{"formula": "orthorhombic MgSiN2 (1 0 0) surface", "sg": "Pna2_1", "case": "slab thickness = 13.2 Å", "xc": "HSE06@PBE", "electron affinity (EA) [eV]": 2.2}
{"formula": "AgW2", "sg": "Fmmm", "xc": "PBE", "formation enthalpy [eV atom⁻¹]": 0.4}
{"formula": "Co2FeSi", "sg": "Fm-3m", "case": "Ni substituting for Fe, 1 in 8", "xc": "PBEsol", "energy of substitution [eV]": -0.1}
{"formula": "ordered W0.5Mo0.5N (1 0 0) surface", "sg": "Imm2", "case": "slab thickness = 4.3 Å", "xc": "rev-vdW-DF2", "remark": "doubtful: it includes the strain energy of another functional's geometry", "surface energy γ [J/m^2]": 2.4}